Calculations on the sodium gallium telluride NaGaTe₂ in C2/m with r2SCAN meta-GGA yield a theoretical band gap Eg of 0.00 eV.

With HSE06 hybrid DFT, we obtain for the (100) surface of KLi2SbSe4 in I-42m (7.0 Å film) a ⟨dNN⟩ of 2.603 Å, a height difference between the highest and lowest nuclei in the film of 6.403 Å and a shortest nearest-neighbor distance of 2.450 Å.